Simulation summary

crystal	symmetry	system	theory	remark	result
TaScPb2S6	C2/m	+1% uniaxial strain parallel to [100]	HSE06	-	computed energy gap 1.3 eV
YBe2N2Cl	P-6m2	ε_biax = -0.8% in the (0001) plane	LDA	doubtful	directionally averaged hole effective mass (harmonic mean) 1.091 mₑ
W3TaS2Se6	Pm	+1.5% uniaxial strain parallel to [001]	PBE+D3(BJ)	-	volume 20 Å³/atom
KLaCrO4	I4mm	-	CHGNet 0.3.0 (machine-learned potential)	-	volume 14 Å³/atom